Task: estimate the DFT-PBEsol result for the V-Cu-Pd compound VCuPd2 (No. 22) (remark: doubtful: the cell and its end members may not have kept one structure).
Answer: energy of mixing ΔE_mix (reference states: VPd3 and VCu3, both in space group I4/mmm) -36.53 meV atom⁻¹